r2SCAN on r2SCAN+rVV10 geometries predicts that reacted BuPO3H2 (split into C4H10O3P (on Si) and H (on O)) on dried amorphous SiO2 surface with strained, exposed Si and a free OH density of 1.4 nm⁻² (areal coverage of 0.69 per square nanometer) (remark: one small patch, and a learned potential made the glass; the surface is metastable, as it has a lower form; other products may be lower) has a change in the vacuum energy level from the adsorbate-free to the adsorbate-covered surface of -0.52 eV.